DFT results

When the reaction Mo(NH2)Cp2* → Mo(NH2)(Cp)* + (Cp)* on Mo/N-terminated β-Mo2N(001) is calculated with rev-vdW-DF2 (remark: this method puts whole depositions too far uphill), the reaction energy for separately adsorbed reactants and products is -0.72 eV. We ran r2SCAN-D4/SMD//B3LYP-D4 with no outer waters on the aqueous conversion of [Cr(SO4)(H2O)5]⁺ (octahedral, quartet, ligand bound by 1 sulfuryl O) to [Cr(SO4)(H2O)4]⁺ (octahedral, quartet, ligand bound by 2 sulfuryl O) (balanced by liquid water; ligand, in any protonation state: sulfate) (remark: not checked against measurements) and found that its change in standard Gibbs free energy at 25 °C is 9.4 kJ/mol. When W solute at the hcp Ru Σ7 (0001) twist grain boundary (substituting for Ru 1.1 Å from the boundary plane, one solute atom per 1.33 nm²) is calculated with r2SCAN (remark: this method missed its lab check), the energy of the segregated solute minus that of the solute on a substitutional site in bulk Ru is -0.16 eV. We ran PBE0-D3(BJ)//ωB97X-D3(BJ) on CoF2(NH2) → CoF2 + NH2 (gas phase) (remark: not checked against measurements) and found that its energy required to break the bond at T = 0 K is 1.66 eV. We ran harmonic transition-state theory on rev-vdW-DF2 on the reaction SiH4* → SiH3* + H* on Rh(111) precovered with 1.3 acac per nm² (1.57 nm² cell, acac: acetylacetonate) (remark: this method missed its lab check on clean surfaces' barriers; a bond is so stretched that an adsorbate may be little more than its pieces; an adsorbed state may be short-lived; the path may rise further; only an estimate, as no saddle converged; further bonds break past the saddle) and found that its log10 of the backward rate constant in site⁻¹ s⁻¹ at 300 °C and unit coverages is -9.3. When the etch step (*Si)SiF3 + HF(g) + H2O(g) → *SiH + H2O(g) + SiF4(g) (HF breaking the last Si-Si back bond, with H2O as the proton's relay; once the site has reacted with 2 HF) on (2×1)-reconstructed Si(100) carrying one H on every dimer atom (1.18 nm² cell) is calculated with ωB97M-V//r2SCAN+rVV10 with a CCSD(T) cluster correction (remark: r2SCAN+rVV10 missed its lab check on barriers), the forward activation barrier starting from the adsorbed reactant is 1.67 eV, the apparent activation barrier relative to the separated reactants is 0.90 eV and the reverse activation energy from the adsorbed products is 2.92 eV. We ran ωB97M-V/SMD//B3LYP-D4 on the intermediate in the aqueous cleavage of the Si-Si bond of SiH2-Si on an edge of a ten-atom cage cut from silicon and capped with H, as on a (100) face (a cluster model of silicon) by F⁻ (3 further explicit waters, etchant at 1 mol/L, direct path with no adduct; at this point: with the bond broken and a new group on the center) and found that its WBI of the Si–Si bond to the leaving group is 0.06, its q_IAO(central Si) is 0.86 e, its q_IAO(leaving Si) is -0.32 e and its Si-F Wiberg bond order (new bond) is 0.54. When a C atom (bonded to H, O and 2 C; one of 4 alike) of gaseous tetraisopropoxohafnium (Hf(OiPr)4) (isolated molecule) is calculated with PBEsol ΔSCF on r2SCAN+rVV10 geometries (remark: its lab check passed, but lacked some of these elements), the binding energy Eb of the carbon 1s level with respect to the vacuum level on a scale anchored to one measured peak is 291.82 eV and the carbon 1s core-electron binding energy shift (ΔCEBE) from C bonded to 4 H in gaseous CH4 is 0.98 eV. We ran DD-PBE0 on HSE06 geometries on a substitutional Fe impurity at the Hf site (FeHf) in m-HfO2 (charge -2, spin 2, about C1 symmetry, nucleus: O with 2 Hf at 1.96 to 2.05 Å and 1 Fe at 2.09 Å, 2.09 Å from the atom with the most spin) and found that its isotropic part of the ¹⁷O hyperfine tensor is -10.9 MHz, its A_dip(¹⁷O) (A∥ = A_iso + 2A_dip) is -1.86 MHz, its e²qQ/h for ¹⁷O is 0.46 MHz and its integrated spin magnetization in the atom's Voronoi volume is 0.041 electrons. We ran ωB97M-V/SMD//B3LYP-D4 on the aqueous oxidation of the Ge-Ge bond of GeH3-GeH3 (a cluster model of germanium) by peracetic acid (3 further explicit waters, etchant at 1 mol/L, one-step oxidation) (remark: this method missed its lab check) and found that its Gibbs free energy of the reactant complex relative to the separated reactants at 25 °C is 23.0 kJ/mol and its Gibbs free energy of the product complex relative to the separated reactants at 25 °C is -334.4 kJ/mol. When the reaction MoCl5 → MoCl4* + Cl* at a full inhibitor layer of thiophene (bound by thiophene → C4H4S*; 2.7 per nm²) on W(110) (clean surface) (1.48 nm² cell) is calculated with r2SCAN+rVV10 (remark: not checked against measurements), the E(adsorbed products) − E(separated reactants) is -2.05 eV. We ran transition-state theory on rev-vdW-DF2//r2SCAN+rVV10 on the reaction N-H* + HfCp(OMe)3 → N-Hf(C5H5)(OMe)2* + MeOH (HfCp(OMe)3 = (cyclopentadienyl)trimethoxohafnium) at a full inhibitor layer of acetic acid (bound by AcOH + NH2* → C2H3O2* + NH3; 4.3 per nm²) on amorphous Si3N4 with 4.3 NH2 and 4.3 NH per nm² (1.16 nm² cell, gas at 10 Pa) (remark: not checked against measurements; its edge-sharing tetrahedra may be unusually reactive; one patch of a glass that a learned potential made; the slab has a lower form; with estimated vibrations) and found that its Arrhenius activation energy for reaction from the adsorbed state (250 °C) is 1.51 eV, its log10(k/s⁻¹) from the adsorbed state at 250 °C is -1.4, its lg(k_rev/s⁻¹), T = 250 °C is 10.2 and its log10 of the reactive sticking probability at 250 °C is -20.1. When an isolated system of one neutral calcium atom and one neutral rhodium atom (lowest electronic state found, relative to the separate atoms) is calculated with scalar-relativistic PBE0 (remark: not checked against measurements), the potential energy of interaction with the atoms 1.2 Å apart is 40.12 eV, the potential energy of interaction with the atoms 1.3 Å apart is 23.53 eV, the potential energy of interaction with the atoms 1.4 Å apart is 13.02 eV, the potential energy of interaction with the atoms 1.5 Å apart is 6.518 eV, the potential energy of interaction with the atoms 1.6 Å apart is 2.623 eV and the potential energy of interaction with the atoms 1.8 Å apart is -0.805 eV. We ran PBEsol ΔSCF on r2SCAN+rVV10 geometries on a C atom (in C6H6N; bonded to N and 2 C) of the adsorbed product of the step OH* + aniline → NHPh* + H2O on MgO(111) after surface hydroxylation, with 13.1 OH/nm² in bridging positions (coverage 1.09 per nm²) (remark: the product may have lower forms) and found that its C 1s XPS peak position on a binding-energy scale zeroed at the adsorbate-free surface's vacuum level and calibrated with one measured line is 288.42 eV. We ran ωB97M-V//ωB97X-D3(BJ) on the gas-phase dissociative electron attachment e⁻ + SiMe2(OiPr) → SiMe2 + OiPr⁻ (remark: not checked against measurements) and found that its thermodynamic threshold energy at 0 K is 1.95 eV. When dissociative ionization of gaseous InH3(PH3) into InH2(PH3) + H⁺ + 2 e⁻ by electron impact is calculated with r2SCAN-D4//ωB97X-D3(BJ) (remark: not checked against measurements), the thermodynamic threshold energy at 0 K is 16.58 eV.